Computed values

Task: estimate the hybrid DFT (HSE06) result for Cu2 F9 Ni1 Rb3 in P3̄m1.
Answer: calculated Eg^dir 3.13 eV

Q: What does hybrid DFT (HSE06) give for Cu1 O6 Sr2 U1 in C2/m?
A: The calculated Eg^dir is 3.25 eV and the calculated energy gap including spin-orbit interaction is 3.12 eV.

Task: estimate the hybrid DFT (HSE06) result for La1 O8 Pu1 Y2 in Cmmm.
Answer: calculated Eg^dir 2.14 eV

Q: What does hybrid DFT (HSE06) give for Br5 Rb1 Tc1 in C2/c?
A: The calculated Eg^dir is 1.40 eV.

Task: estimate the hybrid DFT (HSE06) result for B1 Ba3 P1 S7 in Pnma.
Answer: calculated Eg^dir 3.26 eV and calculated energy gap including spin-orbit interaction 3.26 eV

Q: What does r2SCAN+U+rVV10 give for Br4 Mn1 Rb1 Tl1 in P2₁/m?
A: The calculated Eg^dir is 4.05 eV and the calculated energy gap including spin-orbit interaction is 3.72 eV.

Q: What does GW (G0W0@r2SCAN) give for Ag1 In1 Te4 Zn2 in I4̄2m?
A: The calculated Eg^dir is 1.65 eV, the spectral weight of the quasiparticle peak at the VBM is 0.77, the quasiparticle renormalization factor Z at the CBM is 0.79, the calculated energy gap including spin-orbit interaction is 1.42 eV and the calculated lowest direct energy gap with spin–orbit effects is 1.42 eV.

Task: estimate the hybrid DFT (HSE06) result for C₁₅H₁₇N₃O₃ in P1̄.
Answer: calculated Eg^dir 4.69 eV and calculated energy gap including spin-orbit interaction 4.68 eV

Task: estimate the hybrid DFT (HSE06) result for C₁₆H₁₄CoN₄O₂S₂ in P1̄.
Answer: calculated Eg^dir 2.79 eV

Q: What does r2SCAN+rVV10 give for C24H40N2O12 in P-1?
A: The calculated Eg^dir is 2.42 eV.

Task: estimate the r2SCAN+U result for Mg1 Mn1 O4 Zn2 in I4̄2m.
Answer: calculated Eg^dir 1.30 eV

Q: What does hybrid DFT (HSE06) give for Ca1 Ce1 Na2 Te4 in P2/m?
A: The calculated Eg^dir is 1.46 eV, the calculated energy gap including spin-orbit interaction is 0.90 eV and the calculated lowest direct energy gap with spin–orbit effects is 1.24 eV.

Q: What does hybrid DFT (HSE06) give for Ag1 Na2 O4 Pt1 in P2/m?
A: The calculated Eg^dir is 1.86 eV and the calculated energy gap including spin-orbit interaction is 1.70 eV.

Q: What does hybrid DFT (HSE06) give for C₁₃H₉ClN₂O₂ in P2₁?
A: The calculated Eg^dir is 2.92 eV and the calculated energy gap including spin-orbit interaction is 2.84 eV.

Task: estimate the hybrid DFT (HSE06) result for Mo1 O9 Sc2 Sr3 in C2/m.
Answer: calculated Eg^dir 3.15 eV and calculated energy gap including spin-orbit interaction 3.14 eV

Task: estimate the hybrid DFT (HSE06) result for In1 O6 Rh1 Sr2 in Fm3̄m.
Answer: calculated Eg^dir 1.42 eV

Task: estimate the DFT (r2SCAN) result for Ac1 O8 Rb1 S2 in P1̄.
Answer: calculated Eg^dir 6.67 eV and calculated energy gap including spin-orbit interaction 6.65 eV

Q: What does DFT (r2SCAN) give for Nd2WO6 in C2/c (remark: 4f levels left out)?
A: The calculated Eg^dir is 3.24 eV, the calculated energy gap including spin-orbit interaction is 3.08 eV and the calculated lowest direct energy gap with spin–orbit effects is 3.18 eV.

Q: What does hybrid DFT (HSE06) give for RbMnAs in P4/nmm?
A: The calculated Eg^dir is 1.71 eV.

Q: What does hybrid DFT (HSE06) give for Cu1 Mn1 O8 Pa2 in P1?
A: The calculated Eg^dir is 2.94 eV and the calculated energy gap including spin-orbit interaction is 2.77 eV.

Task: estimate the GW (G0W0@r2SCAN) result for Ba3Y2WO9 in P-3m1.
Answer: calculated Eg^dir 4.50 eV, spectral weight of the quasiparticle peak at the VBM 0.76, quasiparticle renormalization factor Z at the CBM 0.81, calculated energy gap including spin-orbit interaction 4.35 eV and calculated lowest direct energy gap with spin–orbit effects 4.43 eV

Task: estimate the hybrid DFT (HSE06) result for As2 Ra1 Si1 in I4̄2d.
Answer: calculated Eg^dir 1.19 eV, calculated energy gap including spin-orbit interaction 1.17 eV and calculated lowest direct energy gap with spin–orbit effects 1.17 eV

Q: What does GW (G0W0@r2SCAN) give for Sr2NdSbO6 in P21/c (remark: 4f levels left out)?
A: The calculated Eg^dir is 6.35 eV, the spectral weight of the quasiparticle peak at the VBM is 0.77, the quasiparticle renormalization factor Z at the CBM is 0.84, the calculated energy gap including spin-orbit interaction is 6.19 eV and the calculated lowest direct energy gap with spin–orbit effects is 6.35 eV.

Q: What does hybrid DFT (HSE06) give for rubidium silicate (Rb₂SiO₃) in P2₁/c?
A: The calculated Eg^dir is 5.18 eV and the calculated energy gap including spin-orbit interaction is 5.18 eV.

Task: estimate the hybrid DFT (HSE06) result for Br6 K3 Na1 Tl2 in C2/m.
Answer: calculated Eg^dir 4.43 eV, calculated energy gap including spin-orbit interaction 4.16 eV and calculated lowest direct energy gap with spin–orbit effects 4.22 eV

Task: estimate the hybrid DFT (HSE06) result for Mn2 O8 Pd3 in C2/m.
Answer: calculated Eg^dir 2.16 eV

Task: estimate the hybrid DFT (HSE06) result for Sr4AlRuO8 in Cmmm.
Answer: calculated Eg^dir 2.64 eV

Task: estimate the hybrid DFT (HSE06) result for Mn1 S4 Zn3 in Pmn2₁.
Answer: calculated Eg^dir 3.41 eV

Task: estimate the DFT (r2SCAN) result for K4 N3 Re1 in C2/c.
Answer: calculated Eg^dir 2.94 eV and calculated energy gap including spin-orbit interaction 2.86 eV

Q: What does hybrid DFT (HSE06) give for Cl2 Cu1 O12 Te4 Zn4 in P1̄?
A: The calculated Eg^dir is 3.84 eV and the calculated energy gap including spin-orbit interaction is 3.77 eV.

Task: estimate the hybrid DFT (HSE06) result for Br1 N1 Pa1 in R3̄m.
Answer: calculated Eg^dir 0.88 eV, calculated energy gap including spin-orbit interaction 0.77 eV and calculated lowest direct energy gap with spin–orbit effects 0.81 eV

Q: What does hybrid DFT (HSE06) give for Br1 Cl1 Rb2 in R3̄m?
A: The calculated Eg^dir is 5.71 eV, the calculated energy gap including spin-orbit interaction is 5.55 eV and the calculated lowest direct energy gap with spin–orbit effects is 5.55 eV.